{"formula": "amorphous Al2O3 surface with 7.2 F atoms per nm²", "case": "reaction MoF6 → MoF5* + F*, slab cell with a surface area of 1.11 nm²", "xc": "r2SCAN+rVV10", "remark": "one patch of a glass that a learned potential made; the slab has a lower form", "Bader charge of the reacting Al atom at the transition state [e]": 2.61, "Bader charge of the reacting O atom at the transition state [e]": -1.17, "Bader charge of the reacting Mo atom at the transition state [e]": 3.14, "Bader charge of the reacting F atom at the transition state [e]": -0.86}